First-principles data

crystal & symmetry & system & theory & result \\
\hline
SnZrO3 & Amm2 & - & hybrid DFT (HSE06) & computed direct gap E$_{g}$,dir 3.371 eV; median photon energy of the optical transitions 7.779 eV \\
CdAuKSe$_{2}$ & No. 13 & - & N12-SX & computed direct gap E$_{g}$,dir 3.039 eV \\
GaAlLi$_{2}$Te$_{4}$ & No. 7 & - & hybrid DFT (HSE06) & computed direct gap E$_{g}$,dir 2.661 eV \\
Tl$_{2}$TeCl$_{4}$Br$_{2}$ & No. 139 & - & vdW-DF-cx & computed direct gap E$_{g}$,dir 2.200 eV \\
ScSeCl$_{7}$ & No. 1 & in the unit cell of AlSeCl$_{7}$ & HSE06+D3(BJ) & computed direct gap E$_{g}$,dir 4.178 eV \\
HfOCl$_{2}$ & No. 160 & at p = 0.5 GPa & HSE06+D3 & computed direct gap E$_{g}$,dir 4.317 eV \\
La$_{2}$C$_{2}$P$_{4}$ClF & No. 6 & - & hybrid DFT (HSE06) & computed direct gap E$_{g}$,dir 0.906 eV \\
C2H3AuClN & P21/m & - & r²SCAN+D3(BJ)+SOC & computed direct gap E$_{g}$,dir 3.690 eV \\